{"compound": "Tl2GeF6 (thallium hexafluorogermanate)", "space_group": "P-3m1, No. 164", "system": "(11-20) slab, d_slab = 11.6 Å", "method": "PET-OMat-S (machine-learned potential)", "specific surface energy [J/m²]": 0.18}
{"compound": "Sn3PtS7Se", "space_group": "Cm, No. 8", "system": "Sb_Sn (next to 6 S), site fraction 1/6", "method": "HSE06", "remark": "doubtful", "computed widest band gap in the vicinity of the Fermi level [eV]": 0.573, "total spin magnetic moment of the cell [μ_B]": 0.500, "maximum spin magnetic moment on a single atom [μ_B]": 0.089}
{"compound": "cubic calcium metasilicate perovskite", "space_group": "Pm-3m, No. 221", "system": "W_Ca, site fraction 1/8", "method": "r²SCAN+D3(BJ)", "computed widest band gap in the vicinity of the Fermi level [eV]": 2.713}
{"compound": "PtCu6", "space_group": "R-3, No. 148", "method": "r²SCAN+rVV10", "remark": "doubtful: it includes the strain energy of another functional's geometry", "ΔH_f [eV atom⁻¹]": -0.08}